First-principles data

| crystal | case | method | remark | log10 of the zero-point-corrected forward rate per second (at 125 °C) | log10 of the zero-point-corrected forward rate per second (at 400 °C) |
|---|---|---|---|---|---|
| normal Si–O bond near the SiO2/SiC interface on the polar faces of the 4H polytype | 1.7 Å into the amorphous SiO2 from interface 1, the Si face, (0001), of 4H-SiC against SiO2, total charge 0, reaction: among the atoms of Si-O + HF, a step that breaks F-H and forms Si-F and O-H | r2SCAN + transition-state theory with a kT/h prefactor | one path at one site in one model; a more direct path may be much lower; not checked against measurements | 0.0 | 5.5 |